First-principles data

r2SCAN meta-GGA predicts that bcc thallium has a density of states N(E) averaged over approximately EF ± 0.2 eV of 0.458 states/eV per atom, a mean carrier speed at the Fermi energy of 12.58 10⁵ m/s, a direction-averaged Drude plasma frequency of 8.390 eV and a direction-averaged ρλ of 9.627 10⁻¹⁶ Ω m².
GGA-PBEsol predicts that RuRhCo2 in No. 156 (under biaxial strain of +1.5% in the (0001) plane, other dimensions fixed) has a theoretical band gap Eg of 0.0 eV.
GGA-PBE predicts that Cd2SeTe in R3m (-2.4% biaxial strain in the (0001) plane) (remark: doubtful: the gap is so narrow that the bands may be crossed or inverted) has a theoretical min. direct gap of 0.091 eV.
GGA-PBE predicts that Ba2TiSnO6 in Fm-3m (remark: doubtful: it includes the strain energy of another functional's geometry) has a heat of formation of -2.6 eV atom⁻¹.